Computed values

1. second intermediate in the aqueous cleavage of the Si-N bond of Si(CH3)(NH2)2-NHSiH3 (a cluster model of SiCN) by HF with H3PO4, 3 further explicit waters, etchant at 1 mol/L, its parts already together, associative path; at this point: adduct: B3LYP-D4/C-PCM Si–N(leaving group) distance 1.819 Å, new Si–F bond length 1.703 Å, new bond–leaving group bond angle 88 °
2. transition state of the gas-phase ligand exchange Ta((CH3)3CN)(N(CH3)2)3 + SiH2Cl2 → Ta((CH3)3CN)(N(CH3)2)2Cl + SiH2ClN(CH3)2, singlet path, step 2 of 2: ωB97X-D3(BJ) silicon–nitrogen distance for the bond that the reaction forms 1.90 Å, Mayer bond order of the Si–N bond formed in the reaction 0.72
3. sixth transition state in the aqueous cleavage of the Si-N bond of Si(OSiH3)(NH2)2-NHSiH3 (a cluster model of silicon oxynitride) by water (helped by NH3), 3 further explicit waters, etchant at 1 mol/L, associative path; at this point: Si-N breaks: B3LYP-D4/C-PCM Si–N(leaving group) distance 2.428 Å, absolute value of the imaginary frequency 132 cm-1
4. INT1 of neutral hydrolysis of the Si-N bond in the Si₃N₄ cluster model SiF3-N(SiH3)2 in water, 2 further explicit waters, in pure water, associative path; at this point: adduct: B3LYP-D4/C-PCM Si–N(leaving group) distance 1.733 Å, new Si–O bond length 1.734 Å, new bond–leaving group bond angle 123 °
5. second transition state in the aqueous cleavage of the Si-N bond of Si(OSiH3)2(NH2)-NHSiH3 (a cluster model of silicon oxynitride) by water (helped by NH3), 3 further explicit waters, etchant at 1 mol/L, associative path; at this point: H transfer: B3LYP-D4/C-PCM Si–N(leaving group) distance 1.734 Å, absolute value of the imaginary frequency 1075 cm-1
6. second intermediate in the aqueous cleavage of the Si-N bond of Si(CH3)2(NH2)-NHSiH3 (a cluster model of SiCN) by HF with HCl, 3 further explicit waters, etchant at 1 mol/L, its parts already together, associative path; at this point: adduct: B3LYP-D4/C-PCM Si–N(leaving group) distance 1.988 Å, new Si–F bond length 1.670 Å, new bond–leaving group bond angle 85 °
7. transition state 2 along the aqueous F⁻ pathway cleaving Si-N in SiF3-NHSiH3, a cluster representing silicon nitride, 4 further explicit waters, etchant at 1 mol/L, associative path; at this point: Si-O forms: B3LYP-D4/C-PCM Si–N(leaving group) distance 1.746 Å, absolute value of the imaginary frequency 91 cm-1, bond-forming Si–O distance 2.522 Å, ∠(incoming group···central atom–leaving group) 82 °
8. first TS of Si-N bond scission by the H2PO4⁻ ion in aqueous solution (Si(NH2)(OH)2-N(SiH3)2 cluster model of silicon nitride), 3 further explicit waters, etchant at 1 mol/L, associative path; at this point: Si-O forms: B3LYP-D4/C-PCM Si–N(leaving group) distance 1.713 Å, absolute value of the imaginary frequency 107 cm-1, bond-forming Si–O distance 2.529 Å, ∠(incoming group···central atom–leaving group) 88 °
9. first intermediate along the Si–N bond-breaking pathway for SiF3-NHSiF3 (SiN_x cluster model) + HF in water, 3 further explicit waters, etchant at 1 mol/L, associative path; at this point: adduct: B3LYP-D4/C-PCM Si–N(leaving group) distance 1.732 Å
10. the second transition state in the aqueous cleavage of the Si-N bond of Si(OSiH3)2(NH2)-NHSiH3 (a cluster model of silicon oxynitride) by H2PO4⁻, 3 further explicit waters, etchant at 1 mol/L, associative path; at this point: H transfer: B3LYP-D4/C-PCM Si–N(leaving group) distance 1.873 Å, absolute value of the imaginary frequency 827 cm-1
11. third TS of NH3-promoted hydrolytic Si–N bond scission in aqueous Si(NHSiH3)F2-NHSiH3 (a molecular model of silicon nitride), 3 further explicit waters, etchant at 1 mol/L, associative path; at this point: H transfer: B3LYP-D4/C-PCM Si–N(leaving group) distance 2.045 Å, absolute value of the imaginary frequency 749 cm-1
12. second intermediate in the aqueous cleavage of the Si-N bond of Si(CH2SiH3)(OH)2-NHSiH3 (a cluster model of SiCN) by HO2⁻ (keeping its O-O bond), 3 further explicit waters, etchant at 1 mol/L, associative path; at this point: adduct: B3LYP-D4/C-PCM Si–N(leaving group) distance 2.185 Å
13. TS1 for Si–N cleavage by H3PO4 in the SiCN cluster model SiF3-N(CH3)SiH3 in aqueous solution, 3 further explicit waters, etchant at 1 mol/L, associative path; at this point: Si-O forms: B3LYP-D4/C-PCM Si–N(leaving group) distance 1.687 Å, absolute value of the imaginary frequency 111 cm-1, bond-forming Si–O distance 2.352 Å, ∠(incoming group···central atom–leaving group) 81 °
14. the third transition state in the aqueous cleavage of the Si-N bond of Si(NH2)2(OH)-NHSiH3 (a cluster model of silicon nitride) by OH⁻, 4 further explicit waters, etchant at 1 mol/L, associative path; at this point: H transfer: B3LYP-D4/C-PCM Si–N(leaving group) distance 1.935 Å, absolute value of the imaginary frequency 923 cm-1
15. second reaction intermediate for cleavage of the Si–N bond in SiF3-NHSi(NH2)3 (silicon nitride cluster model) by HF2⁻ in aqueous solution, 3 further explicit waters, etchant at 1 mol/L, associative path; at this point: adduct: B3LYP-D4/C-PCM Si–N(leaving group) distance 1.854 Å
16. fourth transition state in the aqueous cleavage of the Si-N bond of Si(NH2)(OH)2-NH2 (a cluster model of silicon nitride) by HF with H3PO4, 3 further explicit waters, etchant at 1 mol/L, its parts already together, associative path; at this point: Si-N breaks: B3LYP-D4/C-PCM Si–N(leaving group) distance 3.026 Å, absolute value of the imaginary frequency 181 cm-1
17. second TS of Si-N bond scission by the OH⁻ ion in aqueous solution (SiF3-N(SiH3)2 cluster model of silicon nitride), no further explicit waters, etchant at 1 mol/L, associative path; at this point: Si-N breaks and H transfer: B3LYP-D4/C-PCM Si–N(leaving group) distance 2.636 Å, absolute value of the imaginary frequency 228 cm-1
18. INT3 species formed when aqueous H3PO4 cleaves the Si-N bond of the silicon nitride cluster model SiF3-NHSiH3, 6 further explicit waters, etchant at 1 mol/L, associative path; at this point: adduct: B3LYP-D4/C-PCM Si–N(leaving group) distance 1.964 Å
19. fourth transition state in the aqueous cleavage of the Si-N bond of Si(NH2)(OH)2-N(SiH3)2 (a cluster model of silicon nitride) by OH⁻ with N(CH3)4⁺, 3 further explicit waters, etchant at 1 mol/L, its parts already together, associative path; at this point: Si-N breaks and H transfer: B3LYP-D4/C-PCM Si–N(leaving group) distance 2.559 Å, absolute value of the imaginary frequency 135 cm-1
20. fourth intermediate in the aqueous cleavage of the Si-N bond of Si(NH2)(OH)2-NHSiH3 (a cluster model of silicon nitride) by HF with H3PO4, 3 further explicit waters, etchant at 1 mol/L, its parts already together, associative path; at this point: adduct: B3LYP-D4/C-PCM Si–N(leaving group) distance 1.934 Å, new Si–F bond length 1.672 Å, new bond–leaving group bond angle 86 °
21. third intermediate in the aqueous cleavage of the Si-N bond of SiF3-N(SiH3)2 (a cluster model of silicon nitride) by water, 4 further explicit waters, in pure water, associative path; at this point: adduct: B3LYP-D4/C-PCM Si–N(leaving group) distance 1.990 Å, new Si–O bond length 1.640 Å, new bond–leaving group bond angle 88 °
22. SiF3-NHCH3 in an aqueous medium, before any attack on the bond shown by the dash: B3LYP-D4/C-PCM Si–N(leaving group) distance 1.656 Å
23. the first transition state in the aqueous cleavage of the Si-N bond of Si(NH2)2F-N(SiH3)2 (a cluster model of silicon nitride) by HO2⁻ (keeping its O-O bond), 3 further explicit waters, etchant at 1 mol/L, associative path; at this point: Si-O forms and H transfer: B3LYP-D4/C-PCM Si–N(leaving group) distance 1.744 Å, absolute value of the imaginary frequency 93 cm-1, bond-forming Si–O distance 2.294 Å, ∠(incoming group···central atom–leaving group) 86 °
24. Si(NHSiH3)(NH2)2-NH2 (silicon nitride cluster model) + H2F3⁻ in water at the first intermediate of Si-N cleavage, 3 further explicit waters, etchant at 1 mol/L, associative path; at this point: adduct: B3LYP-D4/C-PCM Si–N(leaving group) distance 1.758 Å, new Si–F bond length 1.732 Å, new bond–leaving group bond angle 91 °